First-principles data

GdInTe₂ [R3̄m, No. 166]; HSE06 hybrid DFT; theoretical direct band gap: 0.21 eV
C₉H₁₀O₂ [P2₁, No. 4]; r2SCAN+rVV10; theoretical direct band gap: 4.32 eV
BaPdO₃ [P6₃mc, No. 186]; HSE06 hybrid DFT; theoretical direct band gap: 3.54 eV; theoretical electronic band gap Eg with SOC included: 3.31 eV
Rb2Mg5Sb4 [Cmcm]; r2SCAN+rVV10; theoretical direct band gap: 1.90 eV; theoretical electronic band gap Eg with SOC included: 1.64 eV
LaAgTa₂O₇ [I4̄m2, No. 119]; HSE06 hybrid DFT; theoretical direct band gap: 2.99 eV; theoretical electronic band gap Eg with SOC included: 2.81 eV; theoretical Eg^dir (with SOC): 2.81 eV
Na₂USe₄ [Cmmm, No. 65]; HSE06 hybrid DFT; theoretical direct band gap: 1.54 eV; theoretical electronic band gap Eg with SOC included: 0.95 eV; theoretical Eg^dir (with SOC): 1.24 eV
C₁₈H₁₃ClN₂O₂ [P1̄, No. 2]; HSE06 hybrid DFT; theoretical direct band gap: 2.58 eV; theoretical electronic band gap Eg with SOC included: 2.49 eV
C₂H₅ClCuO₄ [P2₁/c, No. 14]; HSE06 hybrid DFT; theoretical direct band gap: 3.94 eV
Cs2Li2NpSe4 [C2/m]; HSE06 hybrid DFT; theoretical direct band gap: 2.21 eV
GdGeSbO6 [P312]; HSE06 hybrid DFT; theoretical direct band gap: 5.66 eV; theoretical electronic band gap Eg with SOC included: 5.43 eV
SrLaAsTe [R3m, No. 160]; HSE06 hybrid DFT; theoretical direct band gap: 1.82 eV; theoretical electronic band gap Eg with SOC included: 1.13 eV; theoretical Eg^dir (with SOC): 1.73 eV
WO₂IBr [Cc, No. 9]; HSE06 hybrid DFT; theoretical direct band gap: 1.03 eV; theoretical electronic band gap Eg with SOC included: 0.84 eV; theoretical Eg^dir (with SOC): 0.84 eV
Ba₃YMo₂O₉ [C2/m, No. 12]; r2SCAN+U; theoretical direct band gap: 0.99 eV
BaSmAgS₃ [Cmcm, No. 63]; r2SCAN+rVV10 (remark: 4f levels left out); theoretical direct band gap: 2.15 eV
Rb₂BaPuO₅ [Immm, No. 71]; HSE06 hybrid DFT; theoretical direct band gap: 2.79 eV
GaVO₄ [C2/m, No. 12]; HSE06 hybrid DFT; theoretical direct band gap: 3.84 eV; theoretical electronic band gap Eg with SOC included: 3.70 eV